HfO3Sr (#62) by r²SCAN => formation energy from the elements -3.68 eV/atom; vs measured: formation enthalpy -426.26 kcal/mol, or -3.6969 eV/atom (298 K)